| Crystal | Space group | Theory | Remark | Energy relative to the composition-weighted average of Ge2C and Sn2C in their I-4m2 forms [meV/atom] |
|---|---|---|---|---|
| ordered Sn1.5Ge0.5C | I-4m2, no. 119 | HSE | doubtful: the cell and its end members may not have kept one structure | 23.50 |